## HgPtCl6 (C2/m), +3% uniaxial strain along [001], other dimensions held
RS-DDH results
computed band gap: 3.18 eV

## PbSiC₃ (R-3m, rhombohedral)
r2SCAN+rVV10 results
density of states within about 0.2 eV of the Fermi level: 0.107 states/eV per atom

## Mg₂HgI₄ (R-3m, rhombohedral)
DFT-LDA results
volume: 32.1 Å³/atom

## ZrAg₂In (P4mm, tetragonal)
DFT (PBEsol) results
remark: without LO-TO splitting
highest zone-center phonon frequency: 182 cm-1

## LiCuSc2Te4 (I-42m)
r2SCAN meta-GGA results
volume: 32.0 Å³/atom

## Mg₂BiAsO₆ (Cmcm, orthorhombic)
MACE-MPA-0 (machine-learned potential) results
formation energy: -2.06 eV/atom

## Y2ScAlS6 (R3)
DFT-LDA results
computed smallest direct gap: 2.084 eV

## MgVAsO₂F₈ (Cm, monoclinic)
HSE06+D3(BJ) results
computed band gap: 4.12 eV